Calculated properties

crystal	symmetry	theory	remark	mixing enthalpy with respect to Cm Mg3S2Se and Cm Mg3S2Te [meV/atom]
Mg6 S4 Se1 Te1	P1, triclinic	HSEsol	doubtful: it includes the strain energy of another functional's geometry	0.214